Calculations on LiInF4 (space group Pbcn, no. 60) with derived from HSE06, and from the study of self-trapping (r2SCAN, with the carrier's self-interaction removed), with any spin-orbit correction yield a calculated band gap, with any spin-orbit shift, less the depth of the self-trapped hole's level of 2.28 eV.
With derived from HSE06, and from the study of self-trapping (r2SCAN+rVV10, with the carrier's self-interaction removed), with any spin-orbit correction, we obtain for N3SeS4Cl5 (space group P21/c) a calculated band gap, with any spin-orbit shift, less the depth of the self-trapped hole's level of 1.42 eV.
With derived from HSE06, and from the study of self-trapping (r2SCAN, with the carrier's self-interaction removed), with any spin-orbit correction, we obtain for BaSn(AsO4)2 (space group C2/m) a calculated band gap, with any spin-orbit shift, less the depth of the self-trapped hole's level of 2.53 eV.
With derived from HSE06, and from the study of self-trapping (r2SCAN, with the carrier's self-interaction removed), with any spin-orbit correction, we obtain for NaLuTi2O6 (space group Pmc21, no. 26) a calculated band gap, with any spin-orbit shift, less the depth of the self-trapped hole's level of 2.83 eV.
Calculations on inverse spinel Zn2SnO4 (space group Imma, no. 74) with derived from HSE06, and from the study of self-trapping (r2SCAN, with the carrier's self-interaction removed), with any spin-orbit correction yield a calculated band gap, with any spin-orbit shift, less the depth of the self-trapped hole's level of 1.92 eV.
Calculations on Ga4Al2O9 (space group P-3c1) with derived from HSE06, and from the study of self-trapping (r2SCAN, with the carrier's self-interaction removed), with any spin-orbit correction yield a calculated band gap, with any spin-orbit shift, less the depth of the self-trapped hole's level of 3.50 eV.
Calculations on YScO3 (space group Pnma) with derived from HSE06, and from the study of self-trapping (r2SCAN, with the carrier's self-interaction removed), with any spin-orbit correction yield a calculated band gap, with any spin-orbit shift, less the depth of the self-trapped hole's level of 4.50 eV.
With derived from HSE06, and from the study of self-trapping (r2SCAN, with the carrier's self-interaction removed), with any spin-orbit correction, we obtain for Tl2TiO3 (space group Pnma, no. 62) a calculated band gap, with any spin-orbit shift, less the depth of the self-trapped hole's level of 1.92 eV.
Calculations on Si2(CN2)N2 (space group Aea2, no. 41) with derived from HSE06, and from the study of self-trapping (r2SCAN, with the carrier's self-interaction removed), with any spin-orbit correction yield a calculated band gap, with any spin-orbit shift, less the depth of the self-trapped hole's level of 4.97 eV.
Calculations on RbCuO (space group I4/mmm, no. 139) with derived from HSE06, and from the study of self-trapping (r2SCAN+rVV10, with the carrier's self-interaction removed), with any spin-orbit correction yield a calculated band gap, with any spin-orbit shift, less the depth of the self-trapped hole's level of 2.20 eV.
With derived from HSE06, and from the study of self-trapping (r2SCAN, with the carrier's self-interaction removed), with any spin-orbit correction, we obtain for ilmenite-type ZnSnO3 (space group R-3, no. 148) a calculated band gap, with any spin-orbit shift, less the depth of the self-trapped hole's level of 2.27 eV.
With derived from HSE06, and from the study of self-trapping (r2SCAN, with the carrier's self-interaction removed), with any spin-orbit correction, we obtain for BiAsO4 (space group I41/amd, no. 141) a calculated band gap, with any spin-orbit shift, less the depth of the self-trapped hole's level of 2.96 eV.
Calculations on PbZr3O7 (space group P21/m, no. 11) with derived from HSE06, and from the study of self-trapping (r2SCAN, with the carrier's self-interaction removed), with any spin-orbit correction yield a calculated band gap, with any spin-orbit shift, less the depth of the self-trapped hole's level of 2.24 eV.
With derived from HSE06, and from the study of self-trapping (r2SCAN+rVV10, with the carrier's self-interaction removed), with any spin-orbit correction, we obtain for brannerite CdV2O6 a calculated band gap, with any spin-orbit shift, less the depth of the self-trapped hole's level of 2.97 eV.
Calculations on BaSrLuBiO6 (space group P21) with derived from HSE06, and from the study of self-trapping (r2SCAN, with the carrier's self-interaction removed), with any spin-orbit correction yield a calculated band gap, with any spin-orbit shift, less the depth of the self-trapped hole's level of 2.14 eV.
Calculations on wurtzite-derived MgGeN2 with derived from HSE06, and from the study of self-trapping (r2SCAN+rVV10, with the carrier's self-interaction removed), with any spin-orbit correction yield a calculated band gap, with any spin-orbit shift, less the depth of the self-trapped hole's level of 3.62 eV.
With derived from HSE06, and from the study of self-trapping (r2SCAN, with the carrier's self-interaction removed), with any spin-orbit correction, we obtain for CaBiTaO5 (space group Pbca) a calculated band gap, with any spin-orbit shift, less the depth of the self-trapped hole's level of 2.06 eV.
Calculations on spinel Mg2GeO4 with derived from HSE06, and from the study of self-trapping (r2SCAN+rVV10, with the carrier's self-interaction removed), with any spin-orbit correction yield a calculated band gap, with any spin-orbit shift, less the depth of the self-trapped hole's level of 3.39 eV.
With derived from HSE06, and from the study of self-trapping (r2SCAN, with the carrier's self-interaction removed), with any spin-orbit correction, we obtain for beta-Li3PO4 (space group Pmn21, no. 31) a calculated band gap, with any spin-orbit shift, less the depth of the self-trapped hole's level of 5.35 eV.
With derived from HSE06, and from the study of self-trapping (r2SCAN, with the carrier's self-interaction removed), with any spin-orbit correction, we obtain for RbC3O3 (space group C2/m, no. 12) a calculated band gap, with any spin-orbit shift, less the depth of the self-trapped hole's level of 0.50 eV.